r2SCAN molecular dynamics predicts that the recoil ejection of HfCl from the surface of a-HfO₂ carrying 6.7 OH nm⁻², 3.3 nm⁻² of which were then replaced by Cl (14.33 eV recoil along the outward surface normal applied to HfCl as a unit, bridging ligands included, 5 Hf-O, 1 Hf-Cl and 1 Cl-Hf surface bonds, Hf 3.39 Å beneath the topmost atom, 1.19 nm² supercell, T = 0 K, single MD trajectory, fragment taken as the kicked atoms with any ligands carried along, less any that detached) (remark: may be off, as the trajectory didn't conserve energy well; a learned potential made the glass) has a peak retarding force on the leaving fragment of 7.64 eV/Å and a rise of the leaving fragment at the point of greatest force pulling it back of 0.75 angstrom.
DD-PBE0 on HSE06 geometries predicts that a cobalt-for-silicon substitution in zinc-blende SiC (3C polytype, charge 0, spin 1/2, about Cs symmetry, nucleus: Si with 4 C at 1.87 to 1.89 Å, 3.13 Å from the atom with the most spin, mean of 2 alike) (remark: the isotropic part lacks core polarization) has a ²⁹Si a_iso of -21.1 MHz and a ²⁹Si anisotropic HFCC A_aniso (A∥ = A_iso + 2A_aniso) of -1.67 MHz.
harmonic transition-state theory on RPBE//rev-vdW-DF2 gives the reaction MoCp(CO)2(NO)* → Mo(cyclo[CCHCHCHCH])(CO)2(NO)* + H* on Mo(321) precovered with 10.8 NH per nm² (surface cell area 1.67 nm²) (remark: the surface itself rearranges; an adsorbed state may be short-lived; it may split as it lands; the barrier may be far too high, as the path may not begin at the reactant's lowest pose; may be too fast, as any rise to the separated fragments isn't counted) a log10 of the rate constant of the forward reaction in s⁻¹ at 200 °C of -4.5, a log10 of the rate constant of the forward reaction in s⁻¹ at 300 °C of -1.5 and a log10 of the rate constant of the forward reaction in s⁻¹ at 400 °C of 0.7.
PBEsol on rescaled r2SCAN geometries gives C trapped at a vacancy of W in WSi2 (I4/mmm) (C next to 5 Si) (remark: not checked against measurements) a binding energy of interstitial carbon to the vacancy excluding ZPE (positive for attraction) of 1.69 eV and an Eb(C–vacancy) for interstitial C (positive = bound, incl. r²SCAN ZPE) of 1.69 eV.
r2SCAN meta-GGA gives interstitial Ta in InAl3P4 (P-43m) (an ordered alloy) (remark: the spin is unsure; a lower state may be missing) a no. of unpaired e⁻ (charge +4) of 1, a no. of unpaired e⁻ (charge +2) of 3, a no. of unpaired e⁻ (charge +1) of 2, a no. of unpaired e⁻ (charge 0) of 1, a no. of unpaired e⁻ (charge -1) of 0.0 and an on-site magnetic moment of Ta in the +4 charge state, integrated over the PAW sphere of 0.35 Bohr magnetons.
PBE0-D3(BJ) on a saddle from the learned potential OrbMol-v2 predicts that the gas-phase oxidative addition MoBr4 + HI → MoHBr4I (remark: not checked against measurements; DFT didn't confirm this saddle) has an electronic energy change from the separated reactants to the transition structure on the singlet potential energy surface of 91.8 kJ/mol and an electronic energy of the transition state with respect to the separated reactants, triplet pathway of 127.0 kJ/mol.
PBEsol on rescaled r2SCAN geometries predicts that an additional H atom in a-Ti₄₂C₁₇N₄₁ (one cell, highest-energy saddle of the lowest-barrier percolating path, nearby atoms: N 1.30 Å, Ti 1.83 Å, Ti 2.10 Å, ZPE omitted) (remark: not checked against measurements; for H in metallic glasses such barriers are mostly above the measured ones; a learned potential made the glass) has a per-atom permeation barrier relative to gaseous H₂ of 0.86 eV and a diffusion activation energy ED of 1.57 eV.
rev-vdW-DF2 gives CH₂CHNH₂ adspecies on the Al termination of NiAl(100) an adsorption-induced change in zero-point energy of 0.05 eV, a net Bader charge of the adsorbate of -1.49 e, a work function shift on adsorption at 1 adsorbate per 1.0 nm² of -0.54 eV and a wavenumber of the stiffest harmonic adsorbate mode of 3335 cm-1.
r2SCAN+rVV10//rev-vdW-DF2 gives the reaction Al(CH3)2Cl* → Al(CH3)2* + Cl* on Al/Ir-terminated IrAl(110) precovered with 2.9 PF3 per nm² (1.02 nm² cell) (remark: the same calculation in rev-vdW-DF2 missed its lab check on clean surfaces' barriers; no saddle was found on the path) a barrier along the proposed path, relative to the gas-phase reactant of -1.55 eV.
transition-state theory on r2SCAN+rVV10 predicts that a single W adatom on the Al(111) surface alloy with 25 at.% Mg in the outermost layer (remark: not checked against measurements; the adatom is metastable, as it's lower once it enters or rearranges the surface; a lower route may have been missed; functionals disagree on its spin; the added element's arrangement is assumed; the prefactor is assumed, and may be tenfold off) has a surface exchange rate per path for the adatom at 25 °C of 1.8e+08 s⁻¹, a surface exchange rate per path for the adatom at 100 °C of 1.8e+09 s⁻¹, a surface exchange rate per path for the adatom at 250 °C of 2.8e+10 s⁻¹ and a surface exchange rate per path for the adatom at 400 °C of 1.4e+11 s⁻¹.
transition-state theory on r2SCAN+rVV10 gives the etch step (*O)2SiF2 + HCl(g) → (*O)SiClF2 + *OH (HCl breaking the Si-O back bond; once the site has reacted with 1 HF) on a-SiO₂ surface at a coverage of 4.1 F nm⁻² (fourfold-coordinated Si, initially 1.56/1.57 Å from its F neighbors and 1.60/1.60 Å from its O neighbors, 1.60 Å bond dissociates, 1.45 nm² simulation cell) (remark: this method missed its lab check on barriers; one patch of a glass that a learned potential made; one site of one small amorphous model; the surface is metastable, as it has a lower form) a log10 of the reaction rate per free site in s⁻¹ from the gas phase at 1 Torr and 25 °C of -16.1, a log10 of the reaction rate per free site in s⁻¹ from the gas phase at 1 Torr and 250 °C of -8.3, a log10 of the reaction rate per free site in s⁻¹ from the gas phase at 1 Torr and 600 °C of -4.1, a log10 of the elementary-step rate constant in s⁻¹ from the adsorbed state at T = 25 °C of -10.9 and a log10 of the elementary-step rate constant in s⁻¹ from the adsorbed state at T = 250 °C of -1.6.
LAK on r2SCAN geometries predicts that an O atom (bonded to 2 Ga and 1 Zn; 2.48 Å from the defect) at an O vacancy holding two H (charge +2; as one H on metal and a hydroxyl; the missing O was bonded to 2 Ga and 1 Zn; nearest metals Ga at 1.8 Å, Ga at 2.1 Å, Zn at 2.5 Å, Ga at 2.9 Å and Ga at 3.1 Å) in amorphous oxide of Ga and Zn in the atomic ratio 5:1 (remark: such values missed their lab check; a learned potential made the glass) has an oxygen-17 quadrupolar coupling C_Q of 4.92 MHz.
ωB97M-V/SMD//B3LYP-D4 gives the aqueous reaction Si(OH)₃-NHSiH₃ + F⁻ (Si–N cleavage, SiN_x cluster model) (4 additional explicit water molecules, 1 M etchant, associative mechanism) (remark: this method missed its lab check) an Eel(INT3, adduct) − Eel(separated reactants) of -34.3 kJ/mol, an electronic energy of TS4 (Si–N bond cleavage) relative to the separated reactants of -30.9 kJ/mol and a relative electronic energy of the product complex (separated reactants set to zero) of -71.2 kJ/mol.
harmonic transition-state theory on rev-vdW-DF2 gives the elementary step SiH₄* → SiH₃* + H* on NiSi(111) (Ni/Si termination, Cl precoverage 6.9 nm⁻²) (surface cell area 1.16 nm²) (remark: this method missed its lab check on clean surfaces' barriers; any barrier to entering the layer is left out) a common logarithm of the reaction probability per surface collision from the gas phase at 300 °C, layer blocking not included of -3.7.
RPBE on r2SCAN+rVV10 geometries gives a shorted capacitor of polar (Pca21) Hf0.5Zr0.5O2 (001) between O-ended RuO2(100) electrodes (8 cation planes thick, ordered alloy, rutile RuO2 strained to fit the film, abrupt single-domain model, polarization counted from cubic fluorite, with 1/2 O removed and 1/2 N added for each outermost cation at its top interface) (remark: not checked against measurements; an electrode reconstructed; an energy is sensitive to spin) an areal energy difference ΔE/A (polarised up minus polarised down) of 0.30 J/m^2.
LAK on r2SCAN geometries predicts that an O atom (bonded to 1 Ga and 2 Zn; 2.86 Å from the defect) at an O vacancy (charge +2; the missing O was bonded to 1 Ga and 3 Zn; nearest metals Zn at 2.1 Å, Zn at 2.3 Å, Zn at 2.5 Å, Ga at 3.1 Å and Zn at 3.3 Å) in amorphous oxide of Ga and Zn in the atomic ratio 1:2 (remark: such values missed their lab check; a learned potential made the glass; includes a lasting rearrangement of the glass) has an oxygen-17 quadrupolar coupling C_Q of 5.47 MHz.
TASK gives interstitial H near the SiO₂/Al₀.₂₅Ga₀.₇₅N interfaces on both polar faces (SiO₂/Al₀.₂₅Ga₀.₇₅N(0001̄) (N face) interface 2, 2.6 Å into the Al₀.₂₅Ga₀.₇₅N, 1 N bonded at q = +1, 3 Al bonded at q = -1) (remark: one site in one model; shallow levels aren't counted; its depth differs with its charge) a q(EF = E_VBM), Al₀.₂₅Ga₀.₇₅N of 1 e and a favored charge state under n-type-limit conditions, EF = EC of Al₀.₂₅Ga₀.₇₅N of -1 e.
RPBE-D3(0) on r2SCAN+rVV10 geometries gives one H2 molecule on free-standing monolayer 1H-MoSe2 with one Se vacancy in the upper face (remark: r2SCAN+rVV10 missed its lab check on the few such cases measured; one such state, which may not be the lowest) a reaction energy for dissociative chemisorption from the gas phase of 0.202 eV.
r2SCAN+rVV10 predicts that Ge(100)-(2×1), with one H on each dimer atom, after replacing 3.1 H per nm² by Cl (1.28 nm² cell) has a mean QTAIM (Bader) atomic charge of added Cl bonded to 1 Ge of -0.55 e and a mean length of the Cl-Ge bonds formed by added Cl with Ge coordination number 1 of 2.177 angstrom.
PBEsol on HSE06 geometries predicts that the complex formed by a silicon-for-hafnium substitution and a carbon-for-oxygen substitution in ordered Hf₀.₅Zr₀.₅O₂ (#7) (polar orthorhombic phase, Hf and Zr in alternate (001) planes, charge -1, spin 1/2, on the O site with 2 Hf and 2 Zr at a mean 2.19 Å, about C1 symmetry, nucleus: Zr with 6 O at 2.04 to 2.28 Å and 1 C at 2.33 Å, 2.33 Å from the atom with the most spin) (remark: this charge is never the stable one; the isotropic part lacks core polarization) has an axial hyperfine parameter b of ⁹¹Zr (defined by A∥ = a + 2b) of -6.78 MHz.
r2SCAN meta-GGA gives an O atom (neighbours Ga at 1.86 Å (which has 4 O), Ga at 1.87 Å (4 O), Zn at 1.98 Å (4 O); 2.4 Å from the defect) at an O vacancy (charge +2; the missing O was bonded to 2 Ga and 1 Zn; nearest metals Zn at 1.7 Å, Ga at 2.2 Å, Ga at 2.6 Å, Ga at 3.1 Å and Zn at 3.1 Å) in amorphous oxide of Ga and Zn in the atomic ratio 2:1 (remark: not checked against measurements; a learned potential made the glass; includes a lasting rearrangement of the glass; without the cell's charged background, about 0.2 eV higher per unit of positive charge; with the core hole its sign may differ) an initial-state ΔBE(O 1s) vs. the O mean in the defect-free film of 0.67 eV and an initial-state oxygen 1s core-electron binding energy minus that of the same atom without the defect of 0.91 eV.
r2SCAN meta-GGA predicts that a ruthenium-for-titanium substitution in rutile TiO₂ (total spin moment of 1 μB in the +3 charge state and 2 μB in the +2 charge state) (remark: depends on the cell's size; the host also self-traps holes; such energies were too low in their lab check) has an optical ionization energy (vertical) for hole detrapping from charge +3 of 0.65 eV.
harmonic transition-state theory on optB88-vdW//rev-vdW-DF2 gives the reaction Ni(CH3CH(CH3)NCHCHNC(CH3)CH3)(iPr-dad)* → Ni(iPr-dad)* + CH3CH(CH3)NCHCHNC(CH3)CH3* on Ni(111) (iPr-dad: 1,4-diisopropyl-1,4-diazabutadiene) (remark: the same calculation in rev-vdW-DF2 missed its lab check on barriers; the saddle has no imaginary mode on a rigid slab; close to its periodic image, so may depend on the cell's size) a log₁₀(k_−1/s⁻¹), reverse step, per site with θ = 1 for each reacting adsorbate, T = 300 °C of 1.7.
PBEsol on HSE06 geometries predicts that the complex formed by a sulfur-for-nitrogen substitution and a sulfur-for-nitrogen substitution in AlN (charge -1, spin 1/2, about Cs symmetry, nucleus: S with 4 Al at 2.21 to 2.25 Å, part of the defect, 2.25 Å from the atom with the most spin) has a ³³S quadrupolar coupling constant CQ of 2.89 MHz and a spin density integrated over the atom's Voronoi cell of 0.003 electrons.